Computed values

An added O atom (bonded to 1 H at 0.96 Å and 1 Si at 1.68 Å with an angle of 109°; 0.9 Å into the Si from the interface) at a Si dangling bond (backed by three Si, a centre of the Pb family) with added OH (charge 0; 0.7 Å into the Si from the interface) in a stack of Si4O5N2-covered Si(001) was studied in HSE06 ΔSCF (remark: atoms' shifts narrowly missed their lab check; one small model of the interface; includes this model's interface dipole), where its oxygen 1s binding energy minus its average over the interior of the amorphous Si4O5N2 lacking the defect equals -0.93 eV.
Within rev-vdW-DF2, the dissociation of adsorbed CH3CCC into adsorbed CH2CCC and H on the Co/Si-terminated CoSi2(110) surface (remark: this method missed its lab check) is found to have an activation barrier relative to the adsorbed reactant of 0.66 eV.
Within DD-PBE0 on HSE06 geometries, Ga on Zr's site next to Ge on Zr's site in monoclinic ZrO2 in P21/c (charge 0, spin 1/2, about C1 symmetry, nucleus: Zr with 7 O at 2.04 to 2.37 Å, 4.83 Å from the atom with the most spin) (remark: a lower, rearranged state exists; the isotropic part lacks core polarization) is found to have a Zr-91 spin-dipolar hyperfine constant A_dip (A∥ = A_iso + 2A_dip) of -0.21 MHz.
Within LAK on r²SCAN geometries, a Ga atom (bonded to 4 O; to 5 O without the defect; 2.01 Å from the defect) at an O vacancy (charge +2; the missing O was bonded to 2 Ga and 1 Zn; nearest metals Ga at 2.0 Å, Ga at 2.4 Å, Zn at 2.7 Å, Ga at 3.5 Å and Ga at 3.7 Å) in non-crystalline Ga-Zn oxide of metal composition Ga:Zn = 1:1 (remark: such values missed their lab check; a learned potential made the glass) is found to have a ⁷¹Ga quadrupolar coupling constant C_Q of -39.4 MHz.